DFT results

compound; space group; case; theory; workfunction [eV]
HfWNi4; C2/m; (100) face, 15.6 Å thick film; PBEsol; 5.0